DFT results

formula  space group  case  theory  result
TiCu3S4  I-42m  neutral Ti vacancy, 32-atom cell, from the pure elements  DFT (PBEsol)  formation energy 5.4 eV
Au3SbBi2  -  (100) film, about 14 Å thick ({11-20} on the underlying hexagonal axes), with Sn for the outermost Bi  DFT (PBEsol)  work function 4.3 eV